{"compound": "m-ZrO₂(1̄11) hydroxylated with 4.5 bridging OH nm⁻²", "system": "reaction [C6H5N]H* + HfCl4 → [C6H5N]HfCl3* + HCl at a full inhibitor layer of aniline (bound by aniline + OH* → C6H6N* + H2O; 2.3 per nm²), less one molecule per cell,, surface cell area 1.33 nm²", "method": "rev-vdW-DF2//r2SCAN+rVV10", "remark": "not checked against measurements", "reaction energy to the fully separated products, referenced to the separated reactants [eV]": -1.07}
{"compound": "reaction W(CH3C(CH2)(CH3)N)((CH3)3CN)(N(CH3)2)2* → W((CH3)3CN)(N(CH3)2)2* + CH3C(CH2)(CH3)N* on W(110)", "method": "r2SCAN+rVV10//rev-vdW-DF2", "remark": "this method puts whole depositions too far uphill", "surface reaction energy ΔE, each adsorbate in its own cell [eV]": -1.61}
{"compound": "*SiCl₃OCH(CH₃)₂ → *SiCl₂OCH(CH₃)₂ + *Cl on C54-TiSi₂(111) (Si-terminated)", "method": "optB88-vdW//rev-vdW-DF2", "remark": "not checked against measurements", "surface reaction energy ΔE, each adsorbate in its own cell [eV]": -0.66}
{"compound": "amorphous Si₃N₄ surface with 4.3 NH₂ nm⁻² and 4.3 NH nm⁻²", "system": "reaction N-[C4H8O]* + Hf(OtBu)4 → N-Hf(OtBu)3* + [C4H8O]OtBu* (Hf(OtBu)4 = tetrakis(tert-butoxo)hafnium) at a full inhibitor layer of butanal (bound by butanal → C4H8O*; 0.9 per nm²), surface cell area 1.16 nm²", "method": "HSE06-D3(BJ)//r2SCAN+rVV10", "remark": "not checked against measurements; its edge-sharing tetrahedra may be unusually reactive; one patch of a glass that a learned potential made; the slab has a lower form", "energy change of reaction from isolated reactants to adsorbed products [eV]": 0.19}
{"compound": "H-terminated Si(100)-(2×1), one H per dimer atom", "system": "etch step (*Si)2(*SiH)SiH + F2(g) → (*Si)2(*SiH)SiF + HF(g) (F2 replacing H), 1.18 nm² supercell", "method": "HSE06-D3(BJ)//r2SCAN+rVV10", "remark": "not checked against measurements", "energy of the separated products relative to the separated reactants [eV]": -6.67, "final-state energy before desorption, relative to the separated reactants [eV]": -6.99, "desorption energy of the product molecule [eV]": 0.33}
{"compound": "amorphous SiO2 with 4.1 OH per nm², carrying the product of O-H* + Mo(PhEt)2 → O-Mo(PhEt)(PhEt·H)*", "system": "reaction Mo(PhEt)(PhEt·H)* + H2 → Mo(PhEt·H)(H2)* + PhEt (with the co-reactant's H-H bond parted), surface cell area 1.45 nm²", "method": "ωB97M-V//r2SCAN+rVV10", "remark": "not checked against measurements; one patch of a glass that a learned potential made; the precursor's own reaction is doubtful; the slab has a lower form", "ΔE, separated reactants → separated products, annealed surface [eV]": 1.64}
{"compound": "*CH₃CH(CH₃)OH → *CH₃CH(CH₃)O + *H over Mo(110)", "method": "optB88-vdW//rev-vdW-DF2", "remark": "not checked against measurements", "surface reaction energy ΔE, each adsorbate in its own cell [eV]": -1.60}
{"compound": "Ru(0001) (clean surface)", "system": "reaction Hf(MeCp)2Me(OMe) → Hf(MeCp)2(OMe)* + Me* (Hf(MeCp)2Me(OMe) = methoxo(methyl)bis(methylcyclopentadienyl)hafnium) at a full inhibitor layer of butanethiol (bound by BuSH → C4H9S* + ½ H2; 5.7 per nm²), less one molecule per cell,, surface cell area 1.57 nm²", "method": "rev-vdW-DF2//r2SCAN+rVV10", "remark": "not checked against measurements; a product has no bond to the surface, and might desorb", "energy change of reaction from isolated reactants to adsorbed products [eV]": 0.58}
{"compound": "Si0.5Ge0.5(100)-(2×1), with one Cl on each dimer atom", "system": "etch step (*Ge)2GeCl2 → the surface without it + GeCl2(g) (GeCl2 leaving; once the site has reacted with 1 Cl2), at a site where one Ge atom starts bonded to Cl at 2.14, Cl at 2.25, Ge at 2.43, Ge at 2.53 Å, 1.22 nm² cell", "method": "RPBE//r2SCAN+rVV10", "remark": "not checked against measurements; includes the strain of a crowded layer; one random arrangement of the alloy", "ΔE_rxn before desorption of the products [eV]": -1.12}
{"compound": "H transfer from adsorbed SiH₃Cl to the Ni/Si-terminated NiSi(010) surface (unit cell with b < a < c) to give SiH₂Cl* and H*", "method": "RPBE//rev-vdW-DF2", "remark": "not checked against measurements", "surface reaction energy ΔE, each adsorbate in its own cell [eV]": -0.55}
{"compound": "reaction Al(CH3)(Cp)* → Al(CH3)* + (Cp)* on Al-terminated θ-CuAl2(001)", "method": "RPBE//rev-vdW-DF2", "remark": "this method puts whole depositions too far uphill; a bond is so stretched that an adsorbate may be little more than its pieces", "surface reaction energy ΔE, each adsorbate in its own cell [eV]": -0.34}
{"compound": "decomposition of Al(N(CH₃)₂)2F* to Al(N(CH₃)₂)F* and N(CH₃)₂* on the Al/Ir-terminated (110) surface of IrAl", "method": "optB88-vdW//rev-vdW-DF2", "remark": "this method puts whole depositions too far uphill", "surface reaction energy ΔE, each adsorbate in its own cell [eV]": 0.30}
{"compound": "Ta(CH₃)₂Cl* + CH₃* formation from Ta(CH₃)₃Cl* on the (101̄1) plane of ε-TaN with a terminating N layer", "method": "optB88-vdW//rev-vdW-DF2", "remark": "this method puts whole depositions too far uphill", "surface reaction energy ΔE, each adsorbate in its own cell [eV]": -0.52}
{"compound": "cyclo[CH₂CH₂CH₂CH₂CH]* -> cyclo[CH₂CH₂CH₂CHCH]* + H* on Al-terminated RuAl(100)", "method": "rev-vdW-DF2", "remark": "not checked against measurements", "surface reaction energy ΔE, each adsorbate in its own cell [eV]": 0.30}
{"compound": "reaction Ni(dmap)2* → Ni(dmap)* + dmap* on Ni-terminated δ-Ni2Si(100) (axes b < a < c)", "system": "dmap: 1-dimethylamino-2-propoxide", "method": "rev-vdW-DF2", "remark": "this method puts whole depositions too far uphill", "surface reaction energy ΔE, each adsorbate in its own cell [eV]": -1.80}
{"compound": "the reaction Al(C2H5)* → Al* + C2H5* on Al/Ni-terminated NiAl(110)", "method": "RPBE//rev-vdW-DF2", "remark": "this method puts whole depositions too far uphill", "surface reaction energy ΔE, each adsorbate in its own cell [eV]": 1.52}